Computed values

crystal  symmetry  system  method  remark  formation energy [eV/atom]  measured
orthorhombic Mn2 Pd1 Pt1  Pmmm, No. 47  -  DFT (PBE)  -  -0.36  -
tetragonal Cs1 P2 V2  I4/mmm, No. 139  -  SCAN  doubtful: it includes the strain energy of another functional's geometry  -0.61  -
beta-magnesium arsenide  -  -  BLYP+D3(BJ)  -  -0.77  Mg3As2 (phase not stated): formation enthalpy = -440 kJ/mol (298 K, Knudsen effusion mass spectrometry)
TiO2  P3121  -  DFT-LDA  doubtful: it includes the strain energy of another functional's geometry  -3.22  TiO2 (phase not stated): formation enthalpy = -218 kcal/mol (298 K)
Ba2CoSi2O7  P-421m  spins ferromagnetic  DFT (PBE)  doubtful: it includes the strain energy of another functional's geometry  -2.53  -
PdNiAu2Sn4  P-3m1  -  vdW-DF-C09  -  -0.23  -
monoclinic Fe4 Li3 Nb1 O8  C2/m, No. 12  -  PBE+U  -  -2.07  -
Lu3TaO7  C2221  -  DFT (r2SCAN)  doubtful: it includes the strain energy of another functional's geometry  -3.70  -